Task: estimate the PET-OMat-S (machine-learned potential) result for SnGeSe4 (#82).
Answer: lattice thermal conductivity (κxx + κyy + κzz)/3 at room temperature 1.333 W/m·K, basal-plane (⊥ c) lattice thermal conductivity at room temperature 1.288 W/m·K, lattice thermal conductivity κL along c at room temperature 1.424 W/m·K and average κL at room temperature (isotopically pure) 1.350 W/m·K